PBEsol ΔSCF on HSE06 geometries gives an Al atom (bonded to 4 O at 1.75 to 1.77 Å; 2.2 Å from the defect's centre; 3.2 Å into the amorphous Al2O3 from the interface) at an O vacancy (charge +2; 1.1 Å into the amorphous Al2O3 from the interface) in a stack of ZrO<sub>2</sub> on Al<sub>2</sub>O<sub>3</sub> (both amorphous) (remark: atoms' shifts narrowly missed their lab check; one small model of the interface; the frozen core made Al's shifts 12% off in test molecules) a core-level Al 2p binding-energy shift (relative to the same atom without the defect) of 0.85 eV, an initial-state part of the Al 2p shift (relative to the same atom without the defect) of 0.75 eV and a final-state (screening) part of the Al 2p shift (relative to the same atom without the defect) of 0.10 eV. PBEsol ΔSCF on r²SCAN geometries gives the complex formed by silicon on the aluminum site and carbon on the aluminum site in sapphire (Al<sub>2</sub>O<sub>3</sub>) (charge 0, atom: Al with 6 O at 1.86 to 2.19 Å and 1 C at 2.10 Å, 2.1 Å from the defect) (remark: such values missed their lab check, which had only other elements) a core-level Al 2p binding-energy shift (relative to the perfect crystal) of -0.19 eV. HSE06 ΔSCF gives an Al atom (bonded to 4 O at 1.74 to 1.79 Å; 2.2 Å from the defect's centre; 0.1 Å into the amorphous InGaZnO4 from the interface) at an O vacancy (charge 0; 0.2 Å into the amorphous InGaZnO4 from the interface) in a stack of amorphous Al2O3 on amorphous InGaZnO4 (remark: atoms' shifts narrowly missed their lab check; one small model of the interface; the frozen core made Al's shifts 12% off in test molecules; the band offset between the layers probably has the wrong sign) a core-level Al 2p binding-energy shift (relative to the mean line inside the amorphous Al2O3 without the defect) of -0.43 eV. r²SCAN ΔSCF gives an Al atom (bonded to 5 O at 1.76 to 2.12 Å; 5.0 Å into the amorphous Al2O3 from the electrode's outer plane) in a stack of TaN(001)/a-Al<sub>2</sub>O<sub>3</sub>/TaN(001) stack (remark: atoms' shifts narrowly missed their lab check; one small model of the interface; the stack has a lower, rebuilt form; the shift's zero is unsure by a few tenths of an eV; the frozen core made Al's shifts 12% off in test molecules) a core-level Al 2p binding-energy shift (relative to the mean line 3 to 5.5 Å from the metal in the amorphous Al2O3) of 0.32 eV. r²SCAN ΔSCF on HSE06 geometries predicts that an Al atom (bonded to 5 O at 1.76 to 2.08 Å; 3.6 Å from the defect's centre; 4.5 Å into the amorphous Al2O3 from the interface) at an O vacancy (charge +2; 3.5 Å into the amorphous Al2O3 from the interface) in a stack of Al2O3 on Ge(001) (remark: atoms' shifts narrowly missed their lab check; one small model of the interface; includes a wider rearrangement of the stack; the frozen core made Al's shifts 12% off in test molecules) has a core-level Al 2p binding-energy shift (relative to the same atom without the defect) of 1.74 eV. PBEsol ΔSCF on HSE06 geometries predicts that an Al atom (bonded to 5 O at 1.76 to 2.04 Å; 3.2 Å from the defect's centre; 3.8 Å into the amorphous Al2O3 from the interface) at an O vacancy (charge +2; 1.9 Å into the amorphous Al2O3 from the interface) in a stack of a-Al<sub>2</sub>O<sub>3</sub>/β-Ga<sub>2</sub>O<sub>3</sub>(-201) (remark: atoms' shifts narrowly missed their lab check; one small model of the interface; the glass has partly ordered; the frozen core made Al's shifts 12% off in test molecules) has a core-level Al 2p binding-energy shift (relative to the same atom without the defect) of 1.36 eV, an initial-state part of the Al 2p shift (relative to the same atom without the defect) of 1.37 eV and a final-state (screening) part of the Al 2p shift (relative to the same atom without the defect) of -0.01 eV. HSE06 ΔSCF gives an Al atom (bonded to 3 O at 1.78 to 1.89 Å and 1 Hf at 3.10 Å; 1.4 Å from the defect's centre; at the interface) at an O vacancy (charge 0; 0.1 Å into the amorphous Al2O3 from the interface) in a stack of HfO<sub>2</sub> on Al<sub>2</sub>O<sub>3</sub> (both amorphous) (remark: atoms' shifts narrowly missed their lab check; one small model of the interface; a lower structure may be missing; the frozen core made Al's shifts 12% off in test molecules) a core-level Al 2p binding-energy shift (relative to the same atom without the defect) of -0.95 eV. r²SCAN ΔSCF on HSE06 geometries gives an Al atom (bonded to 4 O at 1.74 to 1.84 Å; 2.1 Å from the defect's centre; 5.0 Å into the amorphous Al2O3 from the interface) at an O vacancy (charge 0; 5.2 Å into the amorphous Al2O3 from the interface) in a stack of amorphous Al2O3 on amorphous In3GaZn2O8 (remark: atoms' shifts narrowly missed their lab check; one small model of the interface; the frozen core made Al's shifts 12% off in test molecules) a core-level Al 2p binding-energy shift (relative to the same atom without the defect) of -0.21 eV. PBEsol ΔSCF on r²SCAN geometries predicts that the complex formed by sulfur on the nitrogen site and gallium on the aluminum site in wurtzite AlN (charge -1, atom: Al with 3 N at 1.85 to 1.86 Å and 1 S at 2.21 Å, 2.2 Å from the defect) (remark: such values missed their lab check, which had only other elements) has a core-level Al 2p binding-energy shift (relative to the perfect crystal) of -0.20 eV. r²SCAN ΔSCF on HSE06 geometries predicts that an Al atom (bonded to 4 O at 1.72 to 1.80 Å; 2.0 Å from the defect's centre; 3.2 Å into the amorphous Al2O3 from the interface) at an O vacancy with added 2 H (charge +4; 2.4 Å into the amorphous Al2O3 from the interface) in a stack of Al<sub>2</sub>O<sub>3</sub> on SiO<sub>2</sub> (both amorphous) (remark: atoms' shifts narrowly missed their lab check; one small model of the interface; includes a wider rearrangement of the stack; an unsure alignment; atoms move off their sites; the passivant doesn't stay bonded at the defect; the frozen core made Al's shifts 12% off in test molecules) has a core-level Al 2p binding-energy shift (relative to the same atom without the defect) of 2.30 eV. PBEsol ΔSCF on r²SCAN geometries gives an Al atom (bonded to 5 O at 1.80 to 1.99 Å; 5.0 Å into the amorphous Al2O3 from the electrode's outer plane) in a stack of pair of Mo(110) electrodes separated by amorphous Al<sub>2</sub>O<sub>3</sub> (remark: atoms' shifts narrowly missed their lab check; one small model of the interface; the stack has a lower, rebuilt form; the shift's zero is unsure by a few tenths of an eV; the frozen core made Al's shifts 12% off in test molecules) a core-level Al 2p binding-energy shift (relative to the mean line 3 to 5.5 Å from the metal in the amorphous Al2O3) of 0.15 eV, an initial-state part of the Al 2p shift (relative to the mean line 3 to 5.5 Å from the metal in the amorphous Al2O3) of 0.19 eV and a final-state (screening) part of the Al 2p shift (relative to the mean line 3 to 5.5 Å from the metal in the amorphous Al2O3) of -0.04 eV. r²SCAN ΔSCF predicts that an Al atom (bonded to 4 O at 1.73 to 1.98 Å; 2.1 Å from the defect's centre; 3.6 Å into the amorphous Al2O3 from the electrode's outer plane) at an O vacancy (2.1 Å into the amorphous Al2O3 from the electrode's outer plane) in a stack of amorphous Al2O3 between TiN(001) electrodes with 5.2 more O per nm² (remark: atoms' shifts narrowly missed their lab check; one small model of the interface; the stack has a lower, rebuilt form; the shift's zero is unsure by a few tenths of an eV; the frozen core made Al's shifts 12% off in test molecules) has a core-level Al 2p binding-energy shift (relative to the mean line 3 to 5.5 Å from the metal in the amorphous Al2O3 without the defect) of 0.89 eV. PBEsol ΔSCF on HSE06 geometries gives an Al atom (bonded to 4 N at 1.88 to 1.91 Å; 4.5 Å from the defect's centre; 5.8 Å into the Al0.25Ga0.75N from the interface at the metal face (0001) of Al0.25Ga0.75N) at interstitial H (charge +1; 3.9 Å into the Al0.25Ga0.75N from the interface at the metal face (0001) of Al0.25Ga0.75N) in a stack of Al<sub>0.25</sub>Ga<sub>0.75</sub>N with Si<sub>3</sub>N<sub>4</sub> films on its polar faces (remark: atoms' shifts narrowly missed their lab check; one small model of the interface; the frozen core made Al's shifts 12% off in test molecules) a core-level Al 2p binding-energy shift (relative to the same atom without the defect) of 0.25 eV, an initial-state part of the Al 2p shift (relative to the same atom without the defect) of 0.24 eV and a final-state (screening) part of the Al 2p shift (relative to the same atom without the defect) of 0.01 eV. HSE06 ΔSCF predicts that an Al atom (bonded to 4 O at 1.73 to 1.82 Å; 3.2 Å from the defect's centre; 1.6 Å into the amorphous Al2O3 from the interface at the Ga face (0001) of GaN) at an O vacancy with added H (charge +3; 2.7 Å into the amorphous Al2O3 from the interface at the Ga face (0001) of GaN) in a stack of Al<sub>2</sub>O<sub>3</sub>/GaN(0001) (remark: atoms' shifts narrowly missed their lab check; one small model of the interface; the glass has partly ordered; includes a wider rearrangement of the stack; atoms move off their sites; the passivant doesn't stay bonded at the defect; the frozen core made Al's shifts 12% off in test molecules) has a core-level Al 2p binding-energy shift (relative to the same atom without the defect) of 0.81 eV.